tetragonal Al4Ru2Ti3Sc3 in #139 / optB86b-vdW (remark: doubtful: it includes the strain energy of another functional's geometry) / energy of mixing from Sc3RuAl2 and Ti3RuAl2 in the P4/mmm structure: 20.39 meV/atom